Computed values

amorphous form of In2O3, H atom (of a hydroxyl; nearest O at 0.995 and 1.71 Å; its O has In at 2.20 Å (which has 5 O), In at 2.21 Å (5 O), In at 2.62 Å (6 O)) at interstitial H (charge +1; as a hydroxyl; nearest metals In at 2.6 Å, In at 2.7 Å, In at 2.8 Å, In at 2.9 Å and In at 3.1 Å)
functional: LAK on r2SCAN geometries
remark: such values missed their lab check, which had only other elements; a learned potential made the glass
nuclear quadrupole coupling constant C_Q of ²H: 0.205 MHz
ηQ: 0.07

amorphous gallium-zinc oxide (5:1 Ga:Zn), H atom (of a hydroxyl; nearest O at 0.977 and 2.08 Å; its O has Ga at 1.95 Å (which has 4 O), Ga at 1.99 Å (5 O)) at interstitial H (charge +1; as a hydroxyl; nearest metals Ga at 2.5 Å, Ga at 2.5 Å, Zn at 2.6 Å, Zn at 2.9 Å and Ga at 3.1 Å)
functional: r2SCAN meta-GGA
remark: such values missed their lab check, which had only other elements; a learned potential made the glass
nuclear quadrupole coupling constant C_Q of ²H: 0.261 MHz
ηQ: 0.04